cyclo[CH2CH2CH2CH2CH2CH2CHCH] surface species on ruthenium (0001) | detailed balance with unit sticking on optB88-vdW//rev-vdW-DF2 (remark: the same calculation in rev-vdW-DF2 missed its lab check on binding energies) | log10 k_des (s⁻¹) at 200 °C: -0.9 | log10 k_des (s⁻¹) at 300 °C: 2.4 | log10 k_des (s⁻¹) at 400 °C: 4.7
AlH2(CH3CH(CH3)O) adsorbed on Al-terminated γ-TiAl(110) | detailed balance with unit sticking on rev-vdW-DF2 (remark: this method missed its lab check on binding energies; some starts fell apart, so it may be short-lived) | log10 k_des (s⁻¹) at 200 °C: -6.0 | log10 k_des (s⁻¹) at 300 °C: -1.8 | log10 k_des (s⁻¹) at 400 °C: 1.1
CH3N(CH3)CH2C(CH3)O on the (111) surface of nickel | detailed balance with unit sticking on rev-vdW-DF2 (remark: this method missed its lab check on binding energies) | log10 k_des (s⁻¹) at 200 °C: 3.7 | log10 k_des (s⁻¹) at 300 °C: 6.5 | log10 k_des (s⁻¹) at 400 °C: 8.5
Al(N(CH3)2)2I adsorbed on Al-terminated θ-CuAl2(001) | detailed balance with unit sticking on rev-vdW-DF2 (remark: this method missed its lab check on binding energies) | log10 k_des (s⁻¹) at 200 °C: -9.1 | log10 k_des (s⁻¹) at 300 °C: -4.0 | log10 k_des (s⁻¹) at 400 °C: -0.5
H2O on the (111) surface of platinum | detailed balance with unit sticking on optB88-vdW//rev-vdW-DF2 (remark: the same calculation in rev-vdW-DF2 missed its lab check on binding energies) | log10 k_des (s⁻¹) at 200 °C: 10.9 | log10 k_des (s⁻¹) at 300 °C: 11.5 | log10 k_des (s⁻¹) at 400 °C: 11.8
CO2(ads) on CoAl(110) with Al/Co termination | detailed balance with unit sticking on rev-vdW-DF2 (remark: this method missed its lab check on binding energies) | log10 k_des (s⁻¹) at 200 °C: 7.0 | log10 k_des (s⁻¹) at 300 °C: 8.7 | log10 k_des (s⁻¹) at 400 °C: 9.8
SiH2Cl2 adsorbed on Si-terminated TiSi(210) (axes b < c < a) | detailed balance with unit sticking on r2SCAN+rVV10//rev-vdW-DF2 (remark: the same calculation in rev-vdW-DF2 missed its lab check on binding energies) | log10 k_des (s⁻¹) at 200 °C: 1.7 | log10 k_des (s⁻¹) at 300 °C: 4.3 | log10 k_des (s⁻¹) at 400 °C: 6.1
W(CO)6 adsorbed on Si-terminated tetragonal WSi2(112) | detailed balance with unit sticking on r2SCAN+rVV10//rev-vdW-DF2 (remark: the same calculation in rev-vdW-DF2 missed its lab check on binding energies) | log10 k_des (s⁻¹) at 200 °C: 8.9 | log10 k_des (s⁻¹) at 300 °C: 10.5 | log10 k_des (s⁻¹) at 400 °C: 11.6
Al(CH3CH(CH2)CH3)F2 adsorbed on Al-terminated Al3Ta(110) | detailed balance with unit sticking on RPBE//rev-vdW-DF2 (remark: the same calculation in rev-vdW-DF2 missed its lab check on binding energies) | log10 k_des (s⁻¹) at 200 °C: 5.0 | log10 k_des (s⁻¹) at 300 °C: 7.3 | log10 k_des (s⁻¹) at 400 °C: 8.9
MoOBr4* on Si-terminated t-MoSi2(112) | detailed balance with unit sticking on RPBE//rev-vdW-DF2 (remark: the same calculation in rev-vdW-DF2 missed its lab check on binding energies; the surface itself rearranges; some starts fell apart, so it may be short-lived) | log10 k_des (s⁻¹) at 200 °C: -1.5 | log10 k_des (s⁻¹) at 300 °C: 1.8 | log10 k_des (s⁻¹) at 400 °C: 4.1
CH3NCH2 adsorbate on Mo3Si(110), Si-terminated | detailed balance with unit sticking on RPBE//rev-vdW-DF2 (remark: the same calculation in rev-vdW-DF2 missed its lab check on binding energies) | log10 k_des (s⁻¹) at 200 °C: 11.7 | log10 k_des (s⁻¹) at 300 °C: 12.8 | log10 k_des (s⁻¹) at 400 °C: 13.5
SiCl3I adsorbate on NbSi2(10-12), Si-terminated | detailed balance with unit sticking on r2SCAN+rVV10//rev-vdW-DF2 (remark: the same calculation in rev-vdW-DF2 missed its lab check on binding energies) | log10 k_des (s⁻¹) at 200 °C: 11.3 | log10 k_des (s⁻¹) at 300 °C: 12.1 | log10 k_des (s⁻¹) at 400 °C: 12.7
BH2Cl adsorbed on Co(0001) | detailed balance with unit sticking on r2SCAN+rVV10//rev-vdW-DF2 (remark: the same calculation in rev-vdW-DF2 missed its lab check on binding energies) | log10 k_des (s⁻¹) at 200 °C: -6.0 | log10 k_des (s⁻¹) at 300 °C: -2.0 | log10 k_des (s⁻¹) at 400 °C: 0.8
SiCl2F2 adsorbate on CoSi2(111), Si-terminated | detailed balance with unit sticking on optB88-vdW//rev-vdW-DF2 (remark: the same calculation in rev-vdW-DF2 missed its lab check on binding energies) | log10 k_des (s⁻¹) at 200 °C: 12.2 | log10 k_des (s⁻¹) at 300 °C: 12.8 | log10 k_des (s⁻¹) at 400 °C: 13.2
Rh(cod)Cp adsorbed on Rh(111), cod: 1,5-cyclooctadiene | detailed balance with unit sticking on r2SCAN+rVV10//rev-vdW-DF2 (remark: the same calculation in rev-vdW-DF2 missed its lab check on binding energies; the slab's lower magnetic state isn't used) | log10 k_des (s⁻¹) at 200 °C: -2.5 | log10 k_des (s⁻¹) at 300 °C: 1.0 | log10 k_des (s⁻¹) at 400 °C: 3.5
SiH3F on the (110) surface of tungsten | detailed balance with unit sticking on optB88-vdW//rev-vdW-DF2 (remark: the same calculation in rev-vdW-DF2 missed its lab check on binding energies) | log10 k_des (s⁻¹) at 200 °C: -9.7 | log10 k_des (s⁻¹) at 300 °C: -5.1 | log10 k_des (s⁻¹) at 400 °C: -1.9